A surface Mo atom (bonded to 10 Mo, and to 2 O of the adsorbate; 0.2 Å above the adsorbate-free surface's top heavy atom) beside intact adsorbed 2,2,6,6-tetramethyl-3,5-heptanedione (enol) on bare Mo(110) (coverage 0.65 per nm²) was studied in r2SCAN+rVV10, where its shortest bond length Mo-Mo equals 2.68 Å, its longest bond length Mo-Mo equals 3.21 Å, its shortest bond length Mo-O (to the adsorbate) equals 2.16 Å and its longest bond length Mo-O (to the adsorbate) equals 2.29 Å.
Within r2SCAN molecular dynamics, one impact of a neutral 50 eV Ar atom on β-Si3N4(0001) carrying 6.0 nm⁻² NH2 and 6.0 nm⁻² NH, NH2-to-F exchanged at 4.0 nm⁻² (target at 0 K, bombarded at normal incidence, line of incidence 1.43 Å from F (0.2 Å below the surface) and 1.64 Å from H (0.8 Å below), depth zero at the highest host atom, negative on the vacuum side) (remark: one trajectory, not a mean) is found to have a kinetic energy of the projectile (at 0.8 fs) of 50.03 eV, a kinetic energy of the projectile (at 5 fs) of 49.90 eV, a kinetic energy of the projectile (at 9.2 fs) of 48.83 eV, a kinetic energy of the projectile (at 13.4 fs) of 44.39 eV, a kinetic energy of the projectile (at 17.8 fs) of 35.78 eV and a kinetic energy of the projectile (at 23.7 fs) of 16.15 eV.